Relaxed structures from a DFT study of these cases:
- bulk polar (Pca21) ZrO2; stress-free
- bulk bcc Mo; stress-free
- a shorted capacitor of polar (Pca21) ZrO2 (001) between Mo(110) electrodes; 8 cation planes thick, bcc Mo strained to fit the film, abrupt single-domain model

They can include metastable forms, forms that only their symmetry keeps from distorting, and reference structures, such as a clean host or a free molecule. Many lattices were held, and may come from another functional. Learned potentials proposed many of the starting structures, and made any amorphous part.

A periodic stack of film and electrode (55 Mo, 99 O and 48 Zr atoms), relaxed in r2SCAN+rVV10 with its third lattice vector free:
202
Lattice="5.2694 0 0 0 15.1772 0 0.8376 0.1648 31.8697" pbc="T T T"
Zr 5.154 5.036 0.042
O 0.835 1.593 0.572
O 3.432 6.032 0.651
O 3.423 11.091 0.668
O 0.798 11.686 0.734
O 3.515 0.991 0.815
O 0.864 6.625 0.813
O 1.474 3.972 1.082
O 4.043 8.627 1.142
O 4.095 3.627 1.197
O 1.416 9.111 1.159
O 4.04 13.685 1.185
O 1.411 14.175 1.189
Zr 0.18 2.555 2.429
Zr 2.782 5.006 2.455
Zr 0.175 7.703 2.49
Zr 2.805 10.077 2.455
Zr 0.179 12.732 2.478
Zr 2.824 15.065 2.514
O 4.591 0.923 3.25
O 1.948 1.6 3.176
O 4.556 6 3.18
O 4.583 11.047 3.2
O 1.954 11.747 3.221
O 1.929 6.667 3.251
O 3.831 3.63 3.711
O 1.194 3.965 3.666
O 3.854 8.689 3.718
O 1.231 9.061 3.729
O 3.881 13.719 3.761
O 1.239 14.104 3.755
Zr 2.493 2.613 4.996
Zr 5.119 4.98 4.986
Zr 2.489 7.688 5.025
Zr 5.12 10.048 5.022
Zr 2.484 12.738 5.047
Zr 5.128 15.089 5.052
O 3.349 0.918 5.741
O 0.723 1.618 5.731
O 3.363 5.986 5.732
O 0.715 6.678 5.731
O 3.347 11.036 5.733
O 0.71 11.749 5.742
O 1.436 3.993 6.242
O 4.072 3.608 6.261
O 4.064 8.672 6.273
O 1.426 9.056 6.278
O 4.056 13.723 6.311
O 1.424 14.113 6.31
Zr 5.444 2.613 7.548
Zr 2.81 4.976 7.541
Zr 5.44 7.678 7.552
Zr 2.805 10.046 7.564
Zr 5.448 12.742 7.588
Zr 2.814 15.096 7.582
O 4.585 0.914 8.279
O 1.952 1.626 8.263
O 4.574 5.98 8.274
O 1.944 6.674 8.267
O 4.591 11.027 8.252
O 1.953 11.757 8.273
O 3.865 3.606 8.812
O 1.233 3.988 8.802
O 3.866 8.667 8.811
O 1.23 9.048 8.816
O 3.874 13.724 8.86
O 1.239 14.12 8.859
Zr 2.489 2.604 10.094
Zr 5.125 4.969 10.081
Zr 2.493 7.681 10.087
Zr 5.121 10.051 10.096
Zr 2.466 12.755 10.135
Zr 5.105 15.086 10.135
O 3.339 0.908 10.83
O 0.698 1.634 10.782
O 3.37 5.985 10.827
O 0.728 6.662 10.816
O 3.318 11.017 10.751
O 0.691 11.768 10.803
O 4.062 8.665 11.343
O 1.425 9.046 11.339
O 4.069 3.609 11.356
O 1.432 3.984 11.356
O 4.035 13.714 11.42
O 1.4 14.132 11.421
Zr 5.44 2.584 12.626
Zr 2.814 4.961 12.616
Zr 5.443 7.676 12.61
Zr 2.79 10.081 12.605
Zr 5.455 12.762 12.699
Zr 2.824 15.074 12.708
O 4.604 11.001 13.236
O 1.959 1.64 13.305
O 1.957 6.664 13.344
O 1.972 11.797 13.305
O 4.603 0.887 13.355
O 4.56 6.006 13.436
O 3.866 3.603 13.895
O 1.232 3.975 13.912
O 3.878 8.683 13.863
O 1.237 9.042 13.856
O 3.888 13.69 13.999
O 1.255 14.153 13.995
Zr 2.534 7.714 15.099
Zr 5.084 10.092 15.12
Zr 2.458 2.562 15.182
Zr 5.104 4.889 15.17
Zr 2.407 12.78 15.281
Zr 5.069 15.058 15.278
O 3.274 11.023 15.748
O 0.6 11.825 15.71
O 3.266 0.822 15.794
O 0.672 1.627 15.917
O 0.923 6.551 15.898
O 3.577 6.13 16.104
O 1.394 9.053 16.319
O 3.951 3.554 16.401
O 4.023 8.717 16.437
O 1.372 3.99 16.495
O 3.927 13.696 16.613
O 1.258 14.13 16.627
Zr 5.51 7.66 17.485
Zr 2.798 5.027 17.67
Zr 2.745 10.075 17.675
Zr 5.425 2.628 17.762
Zr 5.341 12.659 17.799
Zr 2.781 15.024 17.844
O 1.946 11.866 18.097
O 4.616 10.78 18.192
O 3.885 1.437 18.35
O 1.233 1.056 18.672
O 4.51 4.396 18.673
O 1.455 6.25 18.65
O 4.015 7.266 18.787
O 1.297 8.874 18.822
O 1.761 3.665 19.061
Mo 1.907 12.219 20.223
Mo 5.758 5.183 20.313
Mo 4.633 10.78 20.301
Mo 2.833 6.648 20.43
Mo 4.211 13.548 20.402
Mo 1.309 14.858 20.376
Mo 3.881 1.096 20.474
Mo 1.093 2.308 20.504
Mo 3.449 3.816 20.454
Mo 5.185 8.025 20.48
Mo 2.299 9.425 20.566
Mo 1.917 4.515 22.531
Mo 4.317 5.899 22.521
Mo 1.398 7.262 22.535
Mo 0.915 10.082 22.524
Mo 3.322 11.454 22.519
Mo 5.732 12.794 22.505
Mo 2.831 14.174 22.533
Mo 5.261 0.358 22.578
Mo 2.415 1.748 22.568
Mo 4.822 3.157 22.564
Mo 3.815 8.661 22.555
Mo 3.823 1.056 24.748
Mo 0.96 2.438 24.738
Mo 3.361 3.83 24.726
Mo 5.757 5.21 24.724
Mo 2.868 6.582 24.734
Mo 5.25 7.971 24.725
Mo 2.366 9.355 24.708
Mo 4.76 10.731 24.709
Mo 1.898 12.104 24.683
Mo 4.294 13.478 24.699
Mo 1.433 14.862 24.707
Mo 5.242 0.38 26.904
Mo 2.376 1.769 26.914
Mo 4.774 3.094 26.938
Mo 1.887 4.48 26.886
Mo 4.28 5.869 26.908
Mo 1.437 7.315 26.929
Mo 3.82 8.67 26.917
Mo 0.935 10.031 26.923
Mo 3.329 11.392 26.851
Mo 5.761 12.79 26.858
Mo 2.875 14.147 26.865
Mo 2.971 6.534 28.924
Mo 4.272 13.372 28.898
Mo 1.52 14.889 28.891
Mo 5.793 5.199 28.98
Mo 4.739 10.814 28.979
Mo 3.865 0.958 29.147
Mo 3.285 3.7 29.083
Mo 5.231 7.852 29.145
Mo 2.392 9.53 29.106
Mo 1.826 12.084 29.106
Mo 0.774 2.288 29.173
O 2.196 5.166 30.326
O 5.001 3.875 30.46
O 4.238 9.373 30.461
O 1.572 13.666 30.607
O 4.15 14.54 30.647
O 1.495 8.527 30.671
Zr 3.305 7.863 31.804
Zr 5.942 10.223 31.813
Zr 3.284 12.941 31.82
Zr 5.926 15.23 31.765
Zr 3.452 2.707 31.858

A periodic stack of film and electrode (55 Mo, 99 O and 48 Zr atoms), relaxed in r2SCAN+rVV10 with its third lattice vector free:
202
Lattice="5.2694 0 0 0 15.1772 0 -1.9681 1.9697 31.9435" pbc="T T T"
Zr 2.625 12.69 0.019
Zr 5.071 4.984 0.06
O 0.81 11.69 0.626
O 3.464 0.91 0.677
O 3.443 6.014 0.725
O 0.825 6.635 0.697
O 0.843 1.512 0.765
O 3.495 11.089 0.769
O 1.426 3.982 1.036
O 4.075 8.619 1.147
O 1.499 14.072 1.104
O 4.049 3.525 1.203
O 1.439 9.085 1.196
O 4.138 13.727 1.238
Zr 0.193 2.546 2.477
Zr 2.807 4.953 2.467
Zr 0.206 7.636 2.469
Zr 2.847 9.987 2.499
Zr 0.209 12.631 2.45
Zr 2.825 15.058 2.494
O 4.58 0.891 3.22
O 1.965 1.566 3.223
O 4.597 5.926 3.168
O 1.954 6.631 3.215
O 4.619 10.986 3.232
O 1.988 11.693 3.182
O 3.866 3.582 3.735
O 1.238 3.943 3.682
O 3.899 8.607 3.73
O 1.264 9.003 3.745
O 3.872 13.69 3.746
O 1.236 14.053 3.694
Zr 2.514 2.571 5.024
Zr -0.134 4.935 5.007
Zr 2.501 7.631 5.035
Zr -0.124 9.981 5.044
Zr 2.511 12.685 5.022
Zr -0.127 15.037 5.023
O 3.377 0.872 5.742
O 0.738 1.57 5.731
O 3.367 5.919 5.71
O 0.725 6.641 5.717
O 3.362 10.976 5.72
O 0.732 11.697 5.721
O 4.086 3.558 6.279
O 1.448 3.948 6.261
O 4.073 8.609 6.287
O 1.44 9.005 6.292
O 4.083 13.672 6.287
O 1.449 14.065 6.268
Zr 0.198 2.573 7.558
Zr 2.834 4.931 7.56
Zr 0.196 7.627 7.571
Zr 2.831 9.984 7.572
Zr 0.199 12.683 7.565
Zr 2.832 15.046 7.565
O 4.617 5.906 8.236
O 1.983 6.65 8.235
O 4.615 10.97 8.241
O 1.983 11.707 8.245
O 4.602 0.871 8.278
O 1.966 1.568 8.282
O 3.896 3.551 8.823
O 1.261 3.943 8.817
O 3.898 8.609 8.829
O 1.263 9.01 8.828
O 3.895 13.676 8.831
O 1.261 14.065 8.821
Zr 2.516 2.579 10.107
Zr -0.13 4.934 10.102
Zr 2.497 7.634 10.107
Zr -0.136 9.985 10.107
Zr 2.503 12.682 10.103
Zr -0.121 15.046 10.099
O 3.338 5.892 10.738
O 0.705 6.669 10.745
O 3.394 0.878 10.838
O 0.754 1.558 10.846
O 3.344 10.962 10.759
O 0.703 11.727 10.753
O 4.086 3.546 11.373
O 1.449 3.947 11.357
O 4.06 8.606 11.37
O 1.425 9.024 11.368
O 4.085 13.684 11.375
O 1.447 14.07 11.373
Zr 2.842 4.958 12.632
Zr 0.208 7.647 12.646
Zr 2.839 9.978 12.646
Zr 0.203 12.681 12.638
Zr 2.839 15.036 12.637
Zr 0.225 2.585 12.65
O -0.601 5.866 13.206
O 2.022 6.71 13.222
O -0.632 10.947 13.247
O 2.01 11.754 13.235
O 1.999 1.569 13.371
O -0.698 0.919 13.493
O 3.948 3.558 13.918
O 1.307 3.948 13.883
O 3.915 8.591 13.914
O 1.28 9.05 13.915
O 3.905 13.684 13.921
O 1.275 14.089 13.935
Zr -0.132 4.976 15.131
Zr 2.604 2.569 15.165
Zr 2.453 7.682 15.186
Zr -0.178 9.994 15.182
Zr 2.459 12.627 15.161
Zr -0.14 14.99 15.201
O 3.295 5.888 15.632
O 0.651 6.731 15.63
O 3.255 10.886 15.683
O 0.636 11.762 15.725
O 0.98 1.437 15.894
O 3.702 1.077 16.283
O 1.446 3.903 16.344
O 3.962 13.673 16.444
O 4.068 3.634 16.531
O 3.971 8.579 16.49
O 1.285 9.088 16.497
O 1.383 14.013 16.553
Zr 0.276 2.544 17.522
Zr 2.79 5.065 17.615
Zr 0.158 7.647 17.686
Zr 0.103 12.726 17.74
Zr 2.797 14.958 17.729
Zr 2.817 9.846 17.754
O 2.083 6.936 17.948
O -0.579 5.797 18.051
O -1.067 11.186 18.16
O 1.816 1.393 18.499
O 1.543 11.378 18.522
O 1.257 3.953 18.793
Mo -0.454 5.846 20.15
Mo 2.103 7.306 20.078
Mo 0.781 15.434 20.135
Mo 3.131 1.728 20.239
Mo 1.502 9.965 20.236
Mo 1.388 12.753 20.211
Mo 3.78 14.109 20.241
Mo -0.844 8.591 20.26
Mo -1.163 11.375 20.267
Mo 0.104 3.071 20.402
Mo 2.524 4.466 20.416
Mo 0.68 7.883 22.344
Mo 0.222 10.683 22.349
Mo 1.651 2.364 22.418
Mo -1.245 3.77 22.44
Mo 1.127 5.18 22.397
Mo 3.532 6.545 22.366
Mo 3.058 9.281 22.353
Mo 2.627 12.062 22.358
Mo -0.224 13.445 22.37
Mo 2.145 14.84 22.358
Mo -0.718 16.178 22.38
Mo 2.121 7.221 24.515
Mo -0.746 8.594 24.525
Mo 1.661 9.964 24.508
Mo -1.217 11.362 24.513
Mo 1.176 12.753 24.528
Mo 3.084 1.695 24.586
Mo 0.202 3.072 24.583
Mo 2.579 4.474 24.584
Mo -0.297 5.843 24.568
Mo 3.568 14.133 24.552
Mo 0.688 15.494 24.559
Mo 2.598 12.051 26.638
Mo 0.692 7.909 26.706
Mo 3.087 9.242 26.694
Mo 0.252 10.69 26.68
Mo -0.27 13.431 26.732
Mo 1.609 2.378 26.753
Mo -1.25 3.737 26.799
Mo 1.182 5.113 26.763
Mo 3.542 6.468 26.773
Mo 2.104 14.774 26.77
Mo -0.793 16.183 26.779
Mo 1.656 10.037 28.741
Mo -1.207 11.274 28.723
Mo -0.308 5.817 28.817
Mo -0.692 8.599 28.77
Mo 0.116 3.084 28.945
Mo 2.089 7.118 28.894
Mo -1.718 13.795 28.871
Mo 0.649 15.506 28.893
Mo 2.908 16.816 28.912
Mo 1.333 12.658 29.005
Mo 2.462 4.259 29.089
O -1.376 7.2 30.125
O 1.023 8.599 30.098
O -0.015 13.961 30.153
O -0.872 4.452 30.261
O -0.679 16.781 30.277
O 1.764 5.754 30.568
O 1.512 11.221 30.618
O 2.008 15.791 30.607
O -1.069 10.554 30.668
Zr 0.536 9.716 31.846
Zr 3.18 11.939 31.82
Zr 0.584 4.486 31.855
Zr 3.196 17.041 31.917
